First-principles data

Crystal & Symmetry & Method & Mean Bader charge (Ba) [e] & Mean Bader charge (Ti) [e] & Mean Bader charge (Se) [e] \\
\hline
BaTiSe3 & Cmc2_1, no. 36 & r2SCAN+rVV10 & 1.52 & 1.68 & -1.07 \\